compound; symmetry; theory; incompressibility [GPa]
Al4NiRh3; P4/mmm, No. 123; hybrid DFT (HSE06); 206